Simulation summary

DFT-r2SCAN gives Hf4Pt2In5 (P2/m) ((001)-plane biaxial strain: -2.25%) a unit cell dimension a of 7.386 Å, a unit-cell parameter b of 3.231 Å, a unit-cell edge length c of 9.474 Å, a density of 12.36 g cm⁻³, a mean nearest-neighbor separation of 2.801 Å and a minimum distance from In to its nearest neighbors of 2.847 Å.

DFT-PBEsol predicts that Cr3Ge (P63/mmc) has a density of electronic states g(E) within roughly 0.2 eV on either side of the Fermi level of 0.940 states/eV per atom.